{"compound": "monoclinic HfO2", "space_group": "P21/c", "system": "Ti on Hf's site next to a vacancy of O, charge 0, spin 1, on the O site with 3 Hf at a mean 2.08 Å, about C1 symmetry, nucleus: Hf with 6 O at 2.01 to 2.24 Å, 3.35 Å from the atom with the most spin", "method": "DD-PBE0 on HSE06 geometries", "remark": "hardly checked against measurements for such a metal; the isotropic part lacks core polarization", "isotropic ¹⁷⁷Hf hyperfine coupling a [MHz]": 25.2, "axial ¹⁷⁷Hf hyperfine coupling b (A∥ = a + 2b) [MHz]": 4.15}